bare InP(110), etch step *PH + HCl(g) → Cl (on 1 In) + *PH-H (HCl splitting its H-Cl bond; once the site has reacted with 1 HCl), 1.47 nm² cell by RPBE//r2SCAN+rVV10 (remark: not checked against measurements; other bonds change too) => energy of the same dissociation (from the separated reactants to its lowest product found, which may be bonded otherwise than in the equation) -0.26 eV